DFT results

crystal  space group  system  functional  cell length a [Å]  lattice constant c [Å]  density ρ [g/cm^3]  mean nearest-neighbor separation [Å]  shortest Be–X distance (X in the first shell) [Å]  first-shell Be bond distance (max.) [Å]
AlBe  P-6m2, no. 187  at 16 GPa  LDA  2.571  3.779  2.763  2.403  2.403  2.571